DD-r2SCAN + one-dimensional multiphonon theory with HSE06 coupling predicts that interstitial Rh in monoclinic HfO2 (P21/c) (net spin 0 μB at charge +1 and 1 μB at charge 0) (remark: one charge is never the lowest (negative U); from an extrapolated curve; other routes probably dominate; such values missed their lab check badly, and real capture can be far faster) has a direct multiphonon-emission cross section for conduction-band electron capture at 300 K, q = +1 of 4.2e-17 cm².
r2SCAN gives an O atom (neighbours Ga at 1.90 Å (which has 3 O), Zn at 1.97 Å (4 O), Zn at 2.09 Å (5 O), Zn at 2.20 Å (4 O); 2.43 Å from the defect) at an O vacancy holding one H (charge 0; as H on metal; the missing O was bonded to 1 Ga and 2 Zn; nearest metals Ga at 1.7 Å, Zn at 1.8 Å, Zn at 2.2 Å, Zn at 2.6 Å and Ga at 3.2 Å) in amorphous In-Ga-Zn oxide (In:Ga:Zn = 1:3:6) (remark: a learned potential made the glass; this form is never the stable one in HSE06) a local s spin magnetization inside the PAW sphere of 0.001 electrons and a p-orbital spin population in the atom's PAW sphere of 0.035 electrons.
ωB97M-V//ωB97X-D3(BJ) gives gaseous AsEt⁻ (anion of: ethylarsenic) a spin degeneracy of the electronic ground state of 2.
r2SCAN with semicore states predicts that an O atom (bonded to 2 In and 1 Ga at 1.86 to 2.22 Å) in amorphous InGaZnO4 (cooled at 3 K/ps) (defect-free, quenched sample 4) (remark: such values missed their lab check; a learned potential made the glass) has a ¹⁷O quadrupole coupling C_Q (eQV_zz/h) of 5.47 MHz.
r2SCAN-D4//PBE0-D3(BJ) gives the gas-phase reaction Hf(SMe)4 → Hf(SMe)3 + SMe (remark: not checked against measurements) a bond dissociation enthalpy at 298 K of 372.8 kJ/mol.
rev-vdW-DF2 predicts that SiH$_2$F adsorbate on Ru/Si-terminated RuSi(110) in the CsCl structure has a shortest adsorbate-to-substrate Si–Ru bond distance of 2.38 Å, a shortest adsorbate-to-substrate H–Ru bond distance of 1.71 Å, a fluorine–silicon bond length in the adsorbate of 1.62 Å and a maximum Si-H bond length within the adsorbate of 1.76 Å.
HSE06 predicts that interstitial O in a stack of monoclinic HfO2(010) between Mo(110) electrodes with 5.6 more O per nm² (1.3 Å from the outermost electrode layer at interface 1, areal density 9.4×10¹³ cm⁻²) (remark: one site in one model; only its sign was checked against measurements) has a ΔΦ$_e$, positive for increasing effective work function of 0.06 eV.
ωB97X-D3(BJ) predicts that gaseous Mg(NMe2)⁻ (singlet, anion of: (dimethylamido)magnesium) has a Mg–N interatomic distance of 2.011 Å.